Computed values

## SiO2(101) (α-cristobalite, 4.9 single silanols/nm²), band of the Si-O stretch of O bonded to Hf and Si (mixed with the Hf-O stretch of O bonded to Hf and Si; one mode per cell) at the reacting site after the step O-H* + HfCl4 → O-HfCl3* + HCl, simulation cell of 1.6 nm²
DFT-PBEsol results
remark: not checked against measurements; the product may have lower forms; rough, from few k-points
infrared intensity (per cell, summed over both in-plane directions): 270 km/mol

## clean Si(001)-2×1, band of the antisymmetric N-H stretch of NH2 bonded to Si (one mode per cell) at the reacting site after the step NH3(g) → NH2* + H* (at the two atoms of one dimer (bare Si and bare Si)), 2.4 nm² cell
DFT-PBEsol results
remark: not checked against measurements; the product may have lower forms; rough, from few k-points
infrared intensity (per cell, summed over both in-plane directions): 86 km/mol